α-cristobalite SiO₂(101) with 4.9 Q³ silanols/nm², O atom (in C4H10AlO3; bonded to 2 O) of the adsorbed product of the step O-AlEt2* + O3 → O-AlEt(OOOEt)* (earlier: AlEt3 monomer binds at O-H and loses Et as C2H6), coverage 0.61 × 10¹⁴ cm⁻² by HSE06 ΔSCF on r2SCAN+rVV10 geometries (remark: its lab check passed, but had no case like this; the product may have lower forms; less sure, as electrons probably drifted into a level that the hole pulls down) -> O 1s BE (vs. E_vac of the adsorbate-free surface, one-point calibration to experiment) 540.06 eV, O 1s BE shift from the substrate signal 2.11 eV
amorphous HfO₂ bearing 6.7 OH groups per square nanometer, surface O atom (bonded to 2 H and Hf; donating an H bond to O; 1.1 Å below the adsorbate-free surface's top heavy atom) beside reacted SiH3Cl (split into SiH3 (on O) and Cl (on Hf)), coverage 0.84 × 10¹⁴ cm⁻² by HSE06 ΔSCF on r2SCAN+rVV10 geometries (remark: its lab check passed, but had no case like this; one small patch, and a learned potential made the glass; other products may be lower) -> O 1s BE (vs. E_vac of the adsorbate-free surface, one-point calibration to experiment) 537.90 eV, O 1s BE shift from the substrate signal 3.55 eV
hydroxyl-covered monoclinic ZrO₂(001) with a bridging OH density of 7.5 × 10¹⁴ cm⁻², surface O atom (bonded to H and 2 Zr, and to Hf of the adsorbate; level with the adsorbate-free surface's top heavy atom) beside the adsorbed product of the step O-H* + Hf(NMe2)4 → O-Hf(NMe2)3* + HNMe2, coverage 0.93 × 10¹⁴ cm⁻² by r2SCAN ΔSCF on r2SCAN+rVV10 geometries (remark: its lab check passed, but had no case like this; the product may have lower forms) -> O 1s BE (vs. E_vac of the adsorbate-free surface, one-point calibration to experiment) 536.92 eV, O 1s BE shift from the substrate signal 1.90 eV, O 1s CLS in the initial-state approximation, relative to the substrate peak 0.87 eV, final-state contribution to the O 1s core-level shift relative to the substrate peak 1.03 eV
clean surface of Al₂O₃ in the amorphous phase, surface O atom (bonded to 3 Al; 1.3 Å below the adsorbate-free surface's top heavy atom) beside intact adsorbed MeOH, coverage 0.90 × 10¹⁴ cm⁻² by PBEsol ΔSCF on r2SCAN+rVV10 geometries (remark: one small patch, and a learned potential made the glass; at best metastable, as a reacted form is lower) -> O 1s BE (vs. E_vac of the adsorbate-free surface, one-point calibration to experiment) 537.44 eV, O 1s BE shift from the substrate signal 0.56 eV
hydroxylated anatase TiO2(001), with 4.7 terminal OH per nm², O atom (in C2H8NOTi; bonded to H and Ti) of the adsorbed product of the step (O)2Ti(NMe2)2* + H2O → (O)2Ti(NMe2)(OH)* + HNMe2 (earlier: Ti(NMe2)4 binds at O-H and loses NMe2 as HNMe2, then the grafted group loses NMe2 as HNMe2 to another O-H), coverage 0.78 per nm² by HSE06 ΔSCF on r2SCAN+rVV10 geometries (remark: its lab check passed, but had no case like this; the real surface's full reconstruction is left out; one NMe2 had taken a further hydrogen beforehand, which the equation doesn't show; the product may have lower forms) -> O 1s BE (vs. E_vac of the adsorbate-free surface, one-point calibration to experiment) 537.66 eV, O 1s BE shift from the substrate signal 1.90 eV